DFT results

Task: estimate the r2SCAN linear response, Monte Carlo result for CoCuTi2 in Fm-3m (transition: Curie).
Answer: Curie temperature from linear-response exchange parameters 454 K